Crystal	Case	Functional	Remark	Additional specific resistance due to the solute [fΩ m²]	RA product [fΩ m²]	Average probability of electron reflection [%]	Area-normalized Landauer conductance [×10¹⁵ S/m²]
N impurity in the coherent twin boundary (Σ3 [1-10](111) symmetric tilt) of FCC Ir	solute in interstitial positions, 5.21 per nm² of boundary area	LAK + Landauer transport	the same calculation in r2SCAN missed its lab check on pure metals' clean boundaries; may not be converged	0.443	0.543	50.2	0.9251